Computed values

[r²SCAN+D3(BJ)] MgAt2 in P-3m1, trigonal: hole mass (harmonic mean over directions) = 0.526 m_e, shear modulus (Hill average) = 9.69 GPa, Young's modulus (Hill average) = 24.44 GPa, elastic constant C11 = 45.41 GPa, elastic constant C12 = 14.00 GPa
[GLLB-SC] PbIBr2 in C2/m, monoclinic (remark: doubtful): hole mass (harmonic mean over directions) = 4.749 m_e